LaInO3 (R-3c) / DFT (r2SCAN) / n-type DOS effective mass 0.52 m_0 / conduction-band effective DOS at room temperature 9.4e+18 per cm³ / E_CB2 − E_CB1 0.73 eV / hole effective mass 1.5 m_0 / density-of-states mass md* for holes 6.3 m_0 / effective valence band density of states (300 K) 4e+20 per cm³
NaInNpS₄ (Imma, No. 74) / r2SCAN+rVV10 / In–S nearest-neighbor distance 2.61 Å / Na–S nearest-neighbor distance 2.66 Å / Np–S nearest-neighbor distance 2.71 Å
LaYNb (P4/nmm, No. 129) / DFT (r2SCAN) / σ_abs/V for a small spherical nanoparticle in water at λ = 400–700 nm 16 μm²/μm³ / σ_abs/V for a small spherical nanoparticle in water at λ = 700–1350 nm 4.4 μm²/μm³
ThB₁₂ (Fm-3m, No. 225) / DFT (r2SCAN) / interband ε2 at 0.5 eV 8.3 / interband ε2 at 0.75 eV 7.0 / interband ε2 at 1 eV 8.1 / interband ε2 at 1.25 eV 6.5 / interband ε2 at 1.5 eV 3.2 / interband ε2 at 2 eV 4.9